α-Ga2O3 (R-3c), C on O's site, charge -1, 1 unpaired electron; PBEsol (partly with r2SCAN force constants) + T-matrix (remark: not checked against measurements; the defect's scattering is probably a little low; a charged defect's resonance can depend on the cell's size; leaves out scattering by the defect's spin or reorientation; the change in the bonds probably reaches beyond the atoms calculated); lowest resonance frequency of phonon scattering from scattering phase shifts, sharp and broad resonances alike: 3.2 THz
zinc-blende Ge0.5Si0.5, point defect Ir(Si), ordered model, charge +1; HSE06 (partly with r2SCAN force constants) + T-matrix (remark: not checked against measurements; from a small supercell, whose images affect the defect strongly; the real, disordered material conducts heat much less well); lowest resonance frequency of phonon scattering from scattering phase shifts, sharp and broad resonances alike: 2.0 THz
4H-silicon carbide, point defect As(C), 4H polytype, hexagonal (h) C site, charge +1; PBEsol (partly with r2SCAN force constants) + T-matrix (remark: not checked against measurements; the defect's scattering is probably a little low; a charged defect's resonance can depend on the cell's size); lowest resonance frequency of phonon scattering from scattering phase shifts, sharp and broad resonances alike: 5.1 THz
cubic gallium arsenide, point defect P(Ga), neutral; r2SCAN + T-matrix (remark: not checked against measurements); lowest resonance frequency of phonon scattering from scattering phase shifts, sharp and broad resonances alike: 1.5 THz